Calculated properties

| Formula | Space group | Case | Method | Result |
|---|---|---|---|---|
| Y2VAsO8 | I-4m2 | - | r²SCAN | density 4.508 g/cm³; mean distance to the closest neighbouring atom 1.803 Å; lattice parameter a 7.101 Å; lattice constant c 6.307 Å; avg. distance from V to its 4 NNs 1.711 Å; avg. distance from As to its 4 NNs 1.696 Å |
| monoclinic Ag2InGaSe2Te2 | #5 | +3% biaxial strain in the (001) plane | r²SCAN | calculated E_gap 0.49 eV |